clean W(110), reaction [C8H20NSi]* + Hf(NMe2)4 → NMe2* + [C8H20NSi]Hf(NMe2)3* (Hf(NMe2)4 = tetrakis(dimethylamido)hafnium) at a full inhibitor layer of (tert-butyl)(dimethylamino)dimethylsilane (bound by SiMe2(tBu)(NMe2) → SiC8H20N* + ½ H2; 2.0 per nm²), in-plane cell area 1.48 nm²; optB88-vdW//r²SCAN+rVV10 (remark: not checked against measurements; from a constrained structure, not a true saddle); transition-state energy relative to the separated reactants 3.29 eV; activation energy from the adsorbed state 4.25 eV